DFT results

At the r2SCAN+D3(BJ) level, a neutral I-on-S antisite defect (I_S) (site 1 of 2) in ZrS2I2 (No. 12) (30-atom cell) shows a net spin magnetisation per cell of 1 μB and a maximum local spin moment of 0.469 μB.